DFT results

Calculations on Ti2TaVN2 (space group P4mm) with DFT (LDA) yield a density of states within about 0.4 eV of the Fermi level of 0.543 states/eV per atom.
With AM05, we obtain for Pd1 Ta2 (space group P4/nmm, No. 129) a density of states within about 0.4 eV of the Fermi level of 0.796 states/eV per atom.
Calculations on Sr2Cu2AlGaN2 (space group P4mm) (1 + 1 superlattice) with DFT (r2SCAN) yield a density of 5.156 g/cm³, a mean distance to the nearest neighbour of 2.182 Å, a lattice constant a of 3.775 Å, a lattice constant c of 9.651 Å, a mean distance from Ga to its nearest neighbour of 1.830 Å and a mean distance from Al to its nearest neighbour of 1.783 Å.
With r2SCAN-L, we obtain for Pb2Si5Ge5 (space group Pm) (1 + 1 superlattice) (remark: doubtful: it includes the strain energy of another functional's geometry) a formation energy of 0.19 eV/atom.
Calculations on Cr4 Hf1 Ta1 (space group F-43m, No. 216) with DFT (r2SCAN) yield a density of 11.13 g/cm³, a mean distance to the nearest neighbour of 2.603 Å, a lattice constant a of 6.970 Å and a mean distance from Ta to its 16 nearest neighbours of 2.921 Å.
Calculations on In1 Pt1 Ti1 (space group P63/mmc, No. 194) with LAK yield a density of states within about 0.4 eV of the Fermi level of 0.668 states/eV per atom.
With PET-OMat-S (machine-learned potential), we obtain for Hf3 Sn1 (space group Pm-3n, No. 223) a volume of 21.8 Å³/atom.
Calculations on Ag1 Cu2 Pt1 (space group P2/m, No. 10) (1/1 SL) with DFT (r2SCAN) yield a density of 12.67 g/cm³, a mean distance to the nearest neighbour of 2.652 Å, a lattice constant a of 4.514 Å, a lattice constant b of 2.786 Å, a lattice constant c of 4.782 Å and a β of the conventional cell of 110.4 °.
With PET-MAD-S 1.6 (machine-learned potential), we obtain for Ag1 As2 Ga3 Se2 (space group P-4m2, No. 115) a volume of 23.9 Å³/atom.
With AM05, we obtain for Co1 Ir4 Ni1 Si4 (space group P-3m1, No. 164) (2/2 SL) a formation energy of -0.63 eV/atom.
Calculations on Al1 Cd1 Pd2 (space group Fm-3m, No. 225) with rSCAN yield a density of states within about 0.4 eV of the Fermi level of 0.352 states/eV per atom.
With MACE-MPA-0 (machine-learned potential), we obtain for Co8 Pt1 Rh1 (space group P4/m, No. 83) (1/1 SL) a shear modulus (Hill average) of 106.8 GPa, a Young's modulus (Hill average) of 273.9 GPa, a Poisson's ratio (Hill average) of 0.282, a longitudinal speed of sound in a polycrystal of 5.729 km/s, a transverse speed of sound in a polycrystal of 3.155 km/s and an elastic Debye temperature of 458.4 K.
Calculations on NiPtAu2Ag4 (space group Pm) (1 + 1 superlattice) with DFT (r2SCAN) yield a volume of 16.2 Å³/atom.
With hybrid DFT (HSE06), we obtain for Ag1 Ga3 P2 Se2 (space group P-4m2, No. 115) a formation energy of -0.53 eV/atom.
With DFT-PBEsol, we obtain for Ag2 Al1 Cl6 Fe1 I2 (space group P1, No. 1) (2/2 SL) a largest spin moment on one atom of 3.572 μB.
Calculations on CdSnSe (space group Cmme) with SCAN yield a reflectance at 589 nm of 60.05 %, a refractive index at 589 nm of 4.312, an extinction coefficient at 589 nm of 3.867, a refractive index at 193 nm of 0.639 and an extinction coefficient at 193 nm of 1.633.
With DFT-PBEsol, we obtain for Al1 Fe1 La2 O6 (space group Fm-3m, No. 225) (1/1 SL) (remark: doubtful: the run may have ended in a false, metastable or unconverged electronic or spin state) a formation energy of -2.89 eV/atom.
Calculations on As1 Er1 P1 Pd1 (space group P4/nmm, No. 129) with MACE-MPA-0 (machine-learned potential) yield a volume of 18.6 Å³/atom.
With DFT (LDA), we obtain for Co1 Ga1 Mn1 Rh1 (space group F-43m, No. 216) a volume of 12.0 Å³/atom.
With DFT-PBEsol, we obtain for Ag1 Mo1 Nb1 Ru4 Ti1 (space group P4mm, No. 99) (2/2 SL) a volume of 14.8 Å³/atom.
With MS2, we obtain for Ge4 Ta2 Ti1 V4 Zr1 (space group Pmm2, No. 25) (1/1 SL) a density of states within about 0.4 eV of the Fermi level of 0.472 states/eV per atom.
Calculations on Cu3 Ni1 Pd2 Pt2 (space group P4/mmm, No. 123) (2/2 SL) with SevenNet-0 (machine-learned potential) yield an elastic constant C44 of 71.42 GPa, a Poisson's ratio (Hill average) of 0.373, a longitudinal speed of sound in a polycrystal of 4.499 km/s, a transverse speed of sound in a polycrystal of 2.026 km/s and an elastic Debye temperature of 283.9 K.
With DFT-PBEsol, we obtain for CoNiGa2 (space group P4/mmm) (1 + 1 superlattice) a volume of 11.7 Å³/atom.
With r2SCAN+D3(BJ)-ATM, we obtain for Ta2 W1 (space group P4/mmm, No. 123) a formation energy of -0.07 eV/atom.